Formula  Theory  Remark  Standard deviation over sites beside voids of the lowest single-hop barrier (charge 0, O2 moves to another place) [eV]
molecular O2 at an interstitial site in a-In2O3  HSE06  a learned potential made the glass; not checked against measurements; it may sooner change its charge at most sites; a lower hop is often missed; one hop doesn't show how mobile it is; the sites that gave a value needn't be typical  1.14